compound & system & functional & remark & C_Q (e²qQ/h) of ¹⁷O [MHz] & electric-field-gradient (EFG) asymmetry η \\
\hline
low-density a-InGaZnO$_4$ (ρ = 5.53 g/cm³) & O atom (bonded to 1 In and 3 Zn; 2.42 Å from the defect) at interstitial H (charge -1; as H on metal; nearest metals In at 1.9 Å, In at 2.0 Å, Zn at 2.2 Å, Ga at 3.2 Å and Zn at 3.3 Å) & r²SCAN & such values missed their lab check; a learned potential made the glass; usually not the lowest form at this charge & 3.30 & 0.43 \\